Crystal & Space group & System & Theory & Result \\
\hline
SnNb$_{2}$Ca$_{2}$Ge & Cmcm & uniaxial strain ∥ [010]: -1% & r2SCAN+SOC & D(E) averaged from about 0.4 eV below to about 0.4 eV above E$_{F}$ 0.615 states/eV per atom \\
scheelite WCaO$_{4}$ & - & +6.75% shear, axes [110] and [001] & PET-OMat-S+D3(BJ) (machine-learned potential) & E$_{strain}$ 4.180 meV atom⁻¹; shear component of the stress tensor 1.426 GPa \\